Computed values

At the r2SCAN+U level, CrLi2F6 (P21/c) (remark: the magnetic order is undecided) shows a largest atomic moment of 1.64 μB, a magnetisation of 0.254 T and a lead of parallel spins over the best other order of 1 meV per magnetic atom.

According to DFT-HSE06, Be2ZnTe3 (Cc) has a calculated least direct gap of 3.14 eV.